DFT results

Task: estimate the r2SCAN meta-GGA result for rhombohedral aluminum fluoride AlF3 [R-3m].
Answer: formation energy per atom -3.60 eV atom⁻¹
As measured, AlF3 (R-3c) has a formation enthalpy of -1510.4 kJ/mol, or -3.9136 eV/atom (single crystal, 298.15 K, fluorine combustion calorimetry).